First-principles data

formula  symmetry  system  functional  remark  result
Rb3PtO4  I4/mmm, tetragonal  neutral Rb self-interstitial, 32-atom simulation cell, with respect to the elemental phases  r²SCAN+D3(BJ)  -  formation energy 0.18 eV
Co3Ni2  R-3m  -  EAM (force field)  -  incompressibility 178 GPa
BaScAgS2Se  Cmcm, orthorhombic  -  DFT-r2SCAN  -  average volume per atom 24.0 Å³ per atom
Ti2MnPt2PdAl2  P-4m2, tetragonal  neutral Al-on-Ti antisite, supercell of 32 atoms  DFT-PBEsol  -  density of states within about 0.4 eV of the Fermi energy 0.527 states/eV per atom
HgVO3  P-1, triclinic  -  rev-vdW-DF2  doubtful  average distance from Hg to the nearest atom 2.153 Å
MgNiO3  Pnma, orthorhombic  (100) facet, 7.7 Å thick film  HSEsol  -  computed smallest valence-to-conduction band gap at the same k-point 1.110 eV
Co2Pt2Ni3  R-3m, rhombohedral  substitutional Fe impurity at the Ni site (next to 6 Co and 6 Ni), x_Fe = 8.33%  DFT-PBEsol  -  density of states within about 0.4 eV of the Fermi energy 1.217 states/eV per atom; spin polarization around the Fermi energy -64.14 %; M_tot per cell 26.22 μ_B; largest local magnetic moment (spin contribution) 2.737 μ_B
rock-salt HgTe  Fm-3m  -  DFT-PBEsol  -  density of states within about 0.4 eV of the Fermi energy 0.522 states/eV per atom
Ti6Sn2O  Fm-3m, cubic  -  BEEF-vdW  -  density of states within about 0.2 eV of the Fermi energy 1.284 states/eV per atom
Hf2MoPtSi2  Pmn2_1, orthorhombic  -  DFT-PBEsol  -  minimum optical phonon frequency ω_min at the Γ point (imaginary modes negative) 85.33 cm-1
TiTa2NbMo4  R-3m, rhombohedral  -  MACE-MPA-0 (machine-learned potential)  -  c44 98.63 GPa; Poisson's ratio νH in the Hill approximation 0.376; polycrystalline longitudinal elastic wave velocity vl 5.265 km/s; transverse elastic wave velocity in the polycrystal 2.346 km/s; elastic Debye temperature θD 307.9 K
La2Au  Pnma, orthorhombic  (001) facet, 4.7 Å thick film  DFT-HSE06  -  density of states within about 0.2 eV of the Fermi energy 1.307 states/eV per atom
caesium hydride  P-6m2, hexagonal  neutral vacancy on the H sublattice, supercell of 36 atoms, under cesium-rich conditions  WC  doubtful: it includes the strain energy of another functional's geometry  formation energy 0.71 eV
TiCu4ZnAl2  P4/mmm, tetragonal  -  DFT-PBEsol  -  density of states within about 0.4 eV of the Fermi energy 0.402 states/eV per atom
Ag2O3  Fdd2  Cr substituting for Ag, 1 in 12  r²SCAN+rVV10  -  substitution energy -4.87 eV
SbP  R3m  sheet, 1 layer  rVV10  doubtful  E_vac − E_CBM 3.59 eV